Within LAK on r²SCAN geometries, an O atom (bonded to 1 In and 3 Zn at 1.85 to 2.25 Å) in amorphous In-Ga-Zn oxide (In:Ga:Zn = 2:1:3) (defect-free, quenched sample 5) (remark: such values missed their lab check; a learned potential made the glass) is found to have an oxygen-17 quadrupolar coupling C_Q of 3.33 MHz.
An O atom (bonded to 2 In, 1 Ga and 1 Zn; 3.12 Å from the defect) at interstitial H (charge +1; as a hydroxyl; nearest metals In at 2.5 Å, In at 2.5 Å, In at 2.6 Å, In at 3.1 Å and Ga at 3.3 Å) in amorphous oxide with a metal composition of In:Ga:Zn = 3:2:1 was studied in r2SCAN meta-GGA (remark: such values missed their lab check; a learned potential made the glass), where its oxygen-17 quadrupolar coupling C_Q equals 2.04 MHz and its asymmetry ηQ of the quadrupole coupling tensor equals 0.66.
An O atom (bonded to 3 In and 1 Zn; 2.69 Å from the defect) at an O vacancy holding one H (charge -1; as H on metal; the missing O was bonded to 3 In and 1 Zn; nearest metals In at 2.1 Å, In at 2.1 Å, In at 2.4 Å, Zn at 2.4 Å and Zn at 3.0 Å) in amorphous InGaZnO4 was studied in LAK on r²SCAN geometries (remark: such values missed their lab check; a learned potential made the glass; it may ionize in a larger cell; metals trap two of the electrons, and in HSE06 such forms are almost never as stable as charge +1), where its oxygen-17 quadrupolar coupling C_Q equals 2.06 MHz.
Within HSE06 on r²SCAN geometries, an O atom (bonded to 1 In and 2 Ga; 2.64 Å from the defect) at interstitial H (charge -1; as H on metal; nearest metals Ga at 1.8 Å, In at 1.9 Å, In at 3.0 Å, In at 3.6 Å and In at 3.7 Å) in a-In-Ga-O (cation ratio In:Ga = 1:1) (remark: such values missed their lab check; a learned potential made the glass; usually not the lowest form at this charge; includes a lasting rearrangement of the glass) is found to have an oxygen-17 quadrupolar coupling C_Q of 5.49 MHz.
An O atom (bonded to 3 Ga at 1.87 to 2.07 Å) in a-Ga-Zn-O (cation ratio Ga:Zn = 1:1) (pristine, quenched model 4) was studied in r²SCAN with semicore states (remark: such values missed their lab check; a learned potential made the glass), where its oxygen-17 quadrupolar coupling C_Q equals 5.10 MHz.
An O atom (bonded to 4 In; 3.09 Å from the defect) at an O vacancy holding two H (charge 0; as two H on metals; the missing O was bonded to 2 In and 2 Zn; nearest metals In at 2.1 Å, Zn at 2.3 Å, In at 2.4 Å, Zn at 2.6 Å and Zn at 3.7 Å) in amorphous oxide with a metal composition of In:Ga:Zn = 5:1:3 was studied in r2SCAN meta-GGA (remark: such values missed their lab check; a learned potential made the glass), where its oxygen-17 quadrupolar coupling C_Q equals -1.98 MHz and its asymmetry ηQ of the quadrupole coupling tensor equals 0.89.
An O atom (bonded to 2 In and 2 Ga; 3.44 Å from the defect) at an O vacancy (charge 0; the missing O was bonded to 4 In; nearest metals In at 1.6 Å, In at 2.2 Å, In at 2.2 Å, In at 2.6 Å and In at 3.6 Å) in a-In-Ga-O (cation ratio In:Ga = 2:1) was studied in HSE06 on r²SCAN geometries (remark: such values missed their lab check; a learned potential made the glass), where its oxygen-17 quadrupolar coupling C_Q equals 3.36 MHz.
Within r2SCAN meta-GGA, an O atom (bonded to 2 In and 1 Zn; 3.38 Å from the defect) at interstitial H (charge -1; as H on metal; nearest metals Ga at 1.7 Å, Zn at 1.9 Å, Zn at 2.6 Å, Ga at 3.1 Å and Ga at 3.3 Å) in amorphous In-Ga-Zn oxide (In:Ga:Zn = 1:4:1) (remark: such values missed their lab check; a learned potential made the glass; usually not the lowest form at this charge) is found to have an oxygen-17 quadrupolar coupling C_Q of 5.60 MHz and an asymmetry ηQ of the quadrupole coupling tensor of 0.52.
Within LAK on r²SCAN geometries, an O atom (bonded to 1 In, 1 Ga and 2 Zn at 1.89 to 2.23 Å) in amorphous oxide with a metal composition of In:Ga:Zn = 1:1:2 (pristine, quenched model 8) (remark: such values missed their lab check; a learned potential made the glass) is found to have an oxygen-17 quadrupolar coupling C_Q of -1.67 MHz.
An O atom (bonded to 2 Ga and 1 Zn; to 3 Ga and 1 Zn without the defect; 3.12 Å from the defect) at interstitial H (charge +1; as a hydroxyl; nearest metals Ga at 2.4 Å, Ga at 2.5 Å, Ga at 2.7 Å, Ga at 3.1 Å and Ga at 3.4 Å) in a-Ga-Zn-O (cation ratio Ga:Zn = 5:1) was studied in r2SCAN meta-GGA (remark: such values missed their lab check; a learned potential made the glass; includes a lasting rearrangement of the glass), where its oxygen-17 quadrupolar coupling C_Q equals 5.02 MHz and its asymmetry ηQ of the quadrupole coupling tensor equals 0.72.
Within LAK on r²SCAN geometries, an O atom (neighbours Ga at 1.87 Å (which has 5 O), In at 2.17 Å (5 O), In at 2.21 Å (6 O), In at 2.30 Å (5 O); 2.55 Å from the defect) at an O vacancy holding two H (charge 0; as two H on metals; the missing O was bonded to 3 In and 1 Ga; nearest metals In at 2.1 Å, Ga at 2.2 Å, In at 2.3 Å, In at 2.4 Å and In at 3.3 Å) in a-In-Ga-O (cation ratio In:Ga = 3:1) (remark: such values missed their lab check; a learned potential made the glass) is found to have an oxygen-17 quadrupolar coupling C_Q of -2.18 MHz and an asymmetry ηQ of the quadrupole coupling tensor of 0.66.
Within r²SCAN with semicore states, an O atom (bonded to 3 In and 1 Ga at 1.87 to 2.45 Å) in amorphous oxide with a metal composition of In:Ga:Zn = 4:1:1 (pristine, quenched model 7) (remark: such values missed their lab check; a learned potential made the glass) is found to have an oxygen-17 quadrupolar coupling C_Q of 3.22 MHz.
An O atom (bonded to 3 In and 1 Zn; to 2 In and 1 Zn without the defect; 2.95 Å from the defect) at interstitial H (charge -1; as H on metal; nearest metals In at 1.8 Å, In at 1.9 Å, In at 3.0 Å, In at 3.4 Å and Zn at 3.7 Å) in a-In-Zn-O (cation ratio In:Zn = 2:1) was studied in r2SCAN meta-GGA (remark: such values missed their lab check; a learned potential made the glass; usually not the lowest form at this charge; includes a lasting rearrangement of the glass), where its oxygen-17 quadrupolar coupling C_Q equals -2.19 MHz and its asymmetry ηQ of the quadrupole coupling tensor equals 0.57.
Within HSE06 on r²SCAN geometries, an O atom (bonded to 3 Ga; 2.71 Å from the defect) at interstitial H (charge +1; as a hydroxyl; nearest metals Ga at 2.3 Å, Ga at 2.5 Å, Ga at 2.6 Å, Ga at 3.0 Å and Ga at 3.2 Å) in amorphous In-Ga oxide (In:Ga = 1:5) (remark: such values missed their lab check; a learned potential made the glass) is found to have an oxygen-17 quadrupolar coupling C_Q of 6.07 MHz.
An O atom (bonded to 2 Ga and 2 Zn; 3.99 Å from the defect) at interstitial H (charge -1; as H on metal; nearest metals Zn at 1.6 Å, In at 1.9 Å, Ga at 3.4 Å, Zn at 3.5 Å and Zn at 3.5 Å) in amorphous oxide with a metal composition of In:Ga:Zn = 2:1:2 was studied in HSE06 on r²SCAN geometries (remark: such values missed their lab check; a learned potential made the glass; usually not the lowest form at this charge; the sign means little, as η is near 1), where its oxygen-17 quadrupolar coupling C_Q equals -3.20 MHz.
An O atom (bonded to 2 Ga and 1 Zn; 3.92 Å from the defect) at interstitial H (charge -1; as a hydroxyl; nearest metals Ga at 2.4 Å, Ga at 2.4 Å, Ga at 2.7 Å, Zn at 2.8 Å and Ga at 3.1 Å) in a-Ga-Zn-O (cation ratio Ga:Zn = 2:1) was studied in HSE06 on r²SCAN geometries (remark: such values missed their lab check; a learned potential made the glass; metals trap two of the electrons; includes a lasting rearrangement of the glass), where its oxygen-17 quadrupolar coupling C_Q equals 5.42 MHz.